Computed values

formula, space group, functional, remark, result
orthorhombic ordered In₀.₂₅Ga₀.₇₅Sb, "Pmm2, #25", PET-OMat-S (machine-learned potential), -, ΔHf -0.12 eV atom⁻¹
Co5Ti, Amm2, DFT-r2SCAN, doubtful, atomic volume 11.3 Å^3/atom